First-principles data

Crystal & Space group & Case & observed & Functional & Remark & Ionization potential (IP) [eV] \\
\hline
YNaOS & P3m1 & (11-20) face, film thickness 4.2 Å & - & DFT-PBE & - & 4.87 \\
monoclinic hafnium dioxide & P2$_{1}$/c & (010) face, film thickness 5.2 Å & - & RPBE & - & 3.69 \\
2H-MoTe2 & P63/mmc & sheet, 2 layers & MoTe2 (P63/mmc): ionisation energy = 4.9 eV ((0001) face, photoemission) & vdW-DF-cx & - & 4.97 \\
In$_{5}$As$_{4}$Sb & I-4m2 & (100) face, film thickness 6.6 Å & - & PBE+D3 & - & 4.60 \\
B$_{3}$N$_{2}$P & P3m1 & (11-20) face, film thickness 6.9 Å & - & DFT-PBE & - & 4.70 \\
ZrTiS2Se2 & Pm & sheet, 1 layer & - & DFT-r2SCAN & doubtful & 5.66 \\
germanium carbide & P6$_{3}$/mmc & two-dimensional structure, 1L nanosheet & - & DFT (LDA) & - & 4.74 \\
villiaumite (sodium fluoride) & - & (001) face, film thickness 4.7 Å & - & PW91 & - & 6.85 \\
Ge2SSe & - & sheet, under -1.2% of biaxial strain in its plane & - & DFT-PBE & - & 4.55 \\
wurtzite magnesia & P6$_{3}$mc & (11-20) face, film thickness 9.9 Å & MgO (Fm-3m): ionisation energy = 9.1 eV (UPS) & vdW-DF-C09 & - & 5.48 \\
TiSi$_{3}$C$_{4}$ & P3m1 & (11-20) face, film thickness 7.8 Å & - & DFT-HSE06 & - & 5.30 \\
silicon dioxide & Cc & (010) face, film thickness 13.1 Å & SiO2 (amorphous): ionisation energy = 9.4 eV & DFT-PBEsol & - & 6.53 \\